{"formula": "Nb₆IrSn", "sg": "Pm-3, No. 200", "xc": "HSE06 hybrid DFT", "remark": "without LO-TO splitting", "highest Γ-point phonon frequency [cm⁻¹]": 263}
{"formula": "KInO2", "sg": "P63/mmc", "case": "+2% biaxial strain in the (11-20) plane", "xc": "AM05", "computed lowest direct bandgap [eV]": 2.154}
{"formula": "YRh₃Sn₂", "sg": "P6mm, No. 183", "xc": "GGA-PBEsol", "lowest zone-center optical phonon frequency (negative if imaginary) [cm⁻¹]": 67.51, "phonon-limited in-plane resistivity ρ_ab at 300 K [μΩ·cm]": 24.37, "c-axis resistivity due to electron-phonon scattering at 300 K [μΩ·cm]": 4.539, "dimensionless electron–phonon coupling λ_el-ph": 0.169, "conduction-electron mean free path at 300 K [nm]": 19.00}
{"formula": "Ag₃CuCl₄", "sg": "I-42m, No. 121", "case": "+3.6% biaxial strain in the (100) plane", "xc": "MACE-MPA-0 (machine-learned potential)", "lowest zone-center optical phonon frequency (negative if imaginary) [cm⁻¹]": 29.43}
{"formula": "BaCdSn2Se4", "sg": "C2/m", "case": "on the lattice of PbCdSn2Se4", "xc": "r2SCAN meta-GGA", "lowest zone-center optical phonon frequency (negative if imaginary) [cm⁻¹]": 56.85}
{"formula": "PbCaS₂", "sg": "R-3m, No. 166", "xc": "GGA-PBEsol", "remark": "without LO-TO splitting", "highest Γ-point phonon frequency [cm⁻¹]": 250}
{"formula": "ZnGe", "sg": "Cmc21", "xc": "r2SCAN meta-GGA", "ΔE_f [eV/atom]": 0.24}
{"formula": "In₆AsSb₅", "sg": "Pmm2, No. 25", "xc": "r2SCAN meta-GGA", "remark": "without LO-TO splitting", "highest Γ-point phonon frequency [cm⁻¹]": 205}
{"formula": "MgZnO₂", "sg": "R-3m, No. 166", "case": "+1.8% shear strain between [0001] and [11-20]", "xc": "mBEEF", "E(ε) − E(0) [meV atom⁻¹]": 0.885, "τ [GPa]": 1.639}
{"formula": "Ti₂MoGa", "sg": "Fm-3m, No. 225", "xc": "HSE06 hybrid DFT", "computed bandgap [eV]": 0.00}
{"formula": "Ag₂GeCdCl₆", "sg": "R3, No. 146", "xc": "r2SCAN meta-GGA", "cell volume per atom [Å^3/atom]": 24.3}
{"formula": "WMoTeSe₃", "sg": "Pm, No. 6", "xc": "r²SCAN+SOC", "remark": "doubtful: it includes the strain energy of another functional's geometry", "ΔE_f [eV/atom]": -0.53}